According to r2SCAN+U, FeZnGeO₄ [P4₁22, tetragonal] has a VB1–VB2 splitting in the spin channel of the VBM of 0.00 eV.
At the r2SCAN+U level, Li2MnGeCl6 [R3] shows an energy above the convex hull of 48 meV atom⁻¹ and a ρ of 2.75 g/cc.
According to DFT (r2SCAN), In₆TeO₁₂ [R3̄, rhombohedral] has a ΔE(VB1–VB2) of 0.00 eV.
At the DFT (r2SCAN) level, PtCo₃La₂As₄ [P4̄m2, tetragonal] shows a mean atomic volume of 17 Å³/atom.
According to DFT (r2SCAN), Pd₄Ca₃Ge₂ [C2/m, monoclinic] has a CIELAB lightness L* of 78, a CIE 1976 a* coordinate of 2, a yellowness (b*) of 14 and a chroma in the CIE L*a*b* colour space of 14.
According to hybrid DFT (HSE06), Nb₄AlTe₄ [Pbam, orthorhombic] has a computed Eg of 0.0 eV.
At the DFT (r2SCAN) level, Pd₄Sc₄Y₅ [I4/m, tetragonal] (remark: metallic, and in good metals electrons carry most of the heat) shows a bulk modulus divided by modulus of rigidity of 3.45, a longitudinal sound velocity of 4.08 km/s, a transverse sound velocity of 1.87 km/s, a mean sound speed of 2.11 km/s, a TD of 217 K and a κL,min of 0.52 W m-1 K-1.
At the DFT (r2SCAN) level, Hf2Zr3TaN6 [C2/m] shows a Fermi-level DOS including spin-orbit effects of 0.35 per eV per atom and a cohesive energy including spin-orbit coupling of 7.19 eV per atom.